{"formula": "amorphous HfO2", "case": "Cu_{Hf} center, mean over sites", "xc": "HSE", "remark": "this method missed its lab check; a learned potential made the glass", "vertical level above valence band (charge -2 to -3) [eV]": 5.05, "vertical level below conduction band (charge -2 to -3) [eV]": 0.57, "vertical level above valence band (charge -3 to -2) [eV]": 1.98, "vertical level below conduction band (charge -3 to -2) [eV]": 3.64}
{"formula": "amorphous SiN1.333", "case": "Os_{Si} center, mean over sites", "xc": "HSE", "remark": "this method missed its lab check in oxides; a learned potential made the glass; often inside a band", "vertical level above valence band (charge -1 to -2) [eV]": 4.06, "vertical level below conduction band (charge -1 to -2) [eV]": 0.15}